Calculated properties

formula & symmetry & case & expt. & functional & remark & result \\
\hline
Sn3Ge5Si4 & Cm & Al substituting for Ge (site 5 of 5), 1 in 15 & - & r2SCAN & - & a-axis lattice constant 15.21 angstrom; length of lattice vector b 4.103 angstrom; cell parameter along the c axis 9.837 angstrom; mean distance between the dopant and its 4 nearest neighbours 2.503 angstrom; lattice volume change on a per-atom basis 0.108 % \\
Ta2SbO7F & Cmmm & - & - & HSE06 & - & volume 12 Å^3/atom \\
Sc5Ir3 & P63/mcm & neutral O interstitial, 32-atom cell, Ir-rich & - & r2SCAN+D3(BJ) & - & defect formation energy -6.0 eV \\
tetragonal Ag2Al & P4/nmm, No. 129 & Pt on the Ag site (Pt_Ag) (next to 12 Ag), 1 in 16 & - & LDA & doubtful & DOS within ~0.4 eV of EF 0.371 states/eV per atom \\
orthorhombic TaCl3Br & Immm, No. 71 & - & - & HSE06+D3(BJ) & - & calculated largest Eg near the Fermi energy 2.159 eV; calculated E_LUMO − E_HOMO 2.159 eV \\
trigonal ZrP2O6F2 & P-3m1, No. 164 & - & - & SevenNet-l3i5+D3(BJ) (machine-learned potential) & - & bulk modulus 35 GPa \\
tetragonal Ni2AuIn & I-4m2, No. 119 & - & - & PBEsol & - & elastic stiffness c13 143.8 GPa; elastic stiffness c33 223.2 GPa; elastic stiffness c44 52.65 GPa; Poisson's ratio (Hill) 0.387 \\
La2ScRh4Ge3 & C222 & - & - & HSE06 & - & DOS within ~0.4 eV of EF 0.439 states/eV per atom \\
monoclinic Cr2Ag2SbS6(010) slab & C2/m, No. 12 & 16.1 Å film & - & SevenNet-l3i5 (machine-learned potential) & - & specific surface energy 0.3 J/m² \\
monoclinic SrLaCuTe3 & P2_1/m, No. 11 & - & - & r2SCAN & - & electron band mass 0.47 m0 \\
MAX-phase V2GaC & - & - & - & HISS & - & calculated electronic band gap 0.0 eV \\
orthorhombic Ni2AgSn(010) slab & Ama2, No. 40 & 9.6 Å film & - & WC & doubtful: it includes the strain energy of another functional's geometry & specific surface energy 1.3 J/m² \\
beta-CuCNS & R3m, No. 160 & - & optical gap = 3.6 eV (β, p-type, absorption edge at 345 nm, diffuse reflectance) & PBEsol+U & - & calculated largest Eg near the Fermi energy 2.737 eV; calculated E_LUMO − E_HOMO 2.737 eV \\
monoclinic Ni6AlTe2 & Cm, No. 8 & neutral Te self-interstitial (Te_i), 36-atom cell & - & r2SCAN & - & DOS within ~0.4 eV of EF 0.647 states/eV per atom \\
orthorhombic yttrium orthoaluminate & Pmc2_1, No. 26 & - & - & N12 & doubtful & electron band mass 0.95 m0 \\
trigonal La2Fe3(10-10) slab & P-3m1, No. 164 & 3.5 Å film & - & MS-PBEl & - & net magnetization 1.0 μB/atom \\
monoclinic PtPdSi & Pm, No. 6 & Cu on the Pt site (Cu_Pt) (site 1 of 3), 1 in 12 & - & PBEsol & - & substitution energy 0.9 eV \\
Ag4SnSe5 & - & (001) film, about 8 Å thick, with Zr for the outermost Sn & - & r2SCAN & doubtful & DOS within ~0.2 eV of EF 0.474 states/eV per atom \\
Cr23C6 & Fm-3m & Si substituting for C, 1 in 6 & - & PBEsol & - & substitution energy 1.9 eV \\
tetragonal Ru4Ir4Co(100) slab & I4/mmm, No. 139 & 8.0 Å film & - & HSE06 & - & DOS within ~0.2 eV of EF 0.667 states/eV per atom; spin polarisation of the electronic states near the Fermi level -13.03 %; largest local spin magnetic moment μ_spin 2.257 μ_B \\
Sr3Ca5 & R-3m & - & - & r2SCAN & - & a-axis lattice constant 4.073 angstrom; cell parameter along the c axis 79.92 angstrom \\
orthorhombic NaCa3Bi2H & Immm, No. 71 & - & - & r2SCAN & - & volume 27 Å^3/atom \\
tetragonal HfTiNiSi2 & I-4m2, No. 119 & Nb on the Hf site (Nb_Hf), 1 in 5 & - & HSE06 & - & calculated E_LUMO − E_HOMO 0.000 eV \\
orthorhombic TiTa5W6(001) slab & Immm, No. 71 & 20.3 Å film & - & TM & doubtful: it includes the strain energy of another functional's geometry & specific surface energy 3.3 J/m² \\
Rh7Ni2 & P-31m & - & - & HSE06 & doubtful: it includes the strain energy of another functional's geometry & heat of formation -0.1 eV/atom \\
hexagonal V4AuC2S & P-6m2, No. 187 & neutral S vacancy (Vac_S), 32-atom cell, from the pure elements & - & PET-MAD-S 1.6 (machine-learned potential) & - & defect formation energy 1.8 eV \\
orthorhombic W3GeSi5 & Fmm2, No. 42 & neutral Ge antisite on the W site (Ge_W) (next to 3 Ge and 7 Si), 27-atom cell & - & r2SCAN+D3(BJ) & - & DOS within ~0.4 eV of EF 0.210 states/eV per atom \\
hexagonal In3BN4 & P6_3mc, No. 186 & - & - & PET-OMAD-S (machine-learned potential) & - & bulk modulus 165 GPa \\
orthorhombic CdHgSeTe(010) slab & Pmc2_1, No. 26 & 7.7 Å film & - & HSE06 & - & average distance from each atom to its closest neighbor 2.684 angstrom; extent of the slab's atomic coordinates along the surface normal 5.713 angstrom; shortest interatomic contact 2.644 angstrom \\
monoclinic InGa5PAs5 & P2, No. 3 & Se on the As site (Se_As) (site 3 of 3), 1 in 10 & - & r2SCAN+D4 & doubtful & substitution energy 0.5 eV \\
monoclinic FeCo6Ga3 & P2_1/m, No. 11 & - & - & HSE06 & - & calculated electronic band gap 0.0 eV \\
tetragonal SrFeRhAs2 & I-4m2, No. 119 & - & - & PET-OMat-S (machine-learned potential) & without LO-TO splitting & ω_max(Γ) 266 1/cm \\